Q: What does r2SCAN+U+rVV10 give for Ti2V4O9 [C2/c]?
A: The shear elastic modulus is 88 GPa and the Young's modulus is 232 GPa.

Task: estimate the HSE06 result for KLaSiS4 [P21].
Answer: magnetization M 0.00 μB per atom

Task: estimate the r2SCAN+rVV10 result for VCuAl2 [P4/mmm].
Answer: heat of formation -0.24 eV atom⁻¹

Q: What does r2SCAN+rVV10 give for monoclinic BiMnO3 [C2/c]?
A: The bulk modulus is 134 GPa.

Q: What does an optimally tuned hybrid (PBE-based, with a spin-orbit correction) give for SrAu2SnS4 [I222]?
A: The computed lowest direct band gap minus fundamental band gap from the optimally tuned hybrid is 0.50 eV.

Task: estimate the r2SCAN+U result for Mn3TeO8 [P1].
Answer: density 5.63 g/cc and signed distance to the hull of all other phases (positive above) 29 meV atom⁻¹

Q: What does r2SCAN+rVV10 give for Sr2GaTaO6 [I4/m]?
A: The magnetization M is 0.00 μB per atom.

Q: What does r²SCAN give for UZr2N3 [Pnma]?
A: The maximum atomic magnetic moment μ_max is 1.05 Bohr magnetons, the net magnetization is 0.00 T, the abs(P(E_F)) is 0.00 % and the energy of the lowest non-ferromagnetic order relative to the ferromagnetic state is -16 meV per magnetic atom.

Task: estimate the r²SCAN result for Nb7Fe6 [R-3m].
Answer: heat of formation -0.02 eV atom⁻¹

Q: What does r2SCAN+rVV10 give for Li2HfSe3 [C2/m]?
A: The shear elastic modulus is 32 GPa and the Young's modulus is 77 GPa.

Q: What does HSE06 give for AgIn3P2Te2 [P-4m2]?
A: The computed E_g is 0.68 eV.

Q: What does r²SCAN give for Pt5TlAs [P4/mmm]?
A: The shear elastic modulus is 52 GPa and the Young's modulus is 143 GPa.